| Crystal | Case | Functional | Remark | Bader atomic charge of the Si atom taking part in the reaction, at the transition state [e] |
|---|---|---|---|---|
| methylated a-SiO<sub>2</sub> (SiOCH model) with 2.8 Si-CH<sub>3</sub> and 1.4 OH per nm² | reaction BuCHCH2 → C6H12(CH3)* (in which the surface's Si-C bond parts, with what it took from the surface in brackets; BuCHCH2 = 1-hexene), lateral cell area: 1.45 nm² | r²SCAN+rVV10 | one patch of a glass that a learned potential made; the slab may have a lower form | 3.05 |